{"formula": "Sc₉Al₂InN₁₂", "sg": "#12", "xc": "PBE", "remark": "doubtful: it includes the strain energy of another functional's geometry", "formation energy referenced to the R-3m phases of Sc₃InN₄ and Sc₃AlN₄ [meV atom⁻¹]": 12.44}
{"formula": "Sc₉AlIn₂N₁₂", "sg": "#12", "xc": "r2SCAN", "remark": "doubtful: it includes the strain energy of another functional's geometry", "formation energy referenced to the R-3m phases of Sc₃InN₄ and Sc₃AlN₄ [meV atom⁻¹]": 12.03}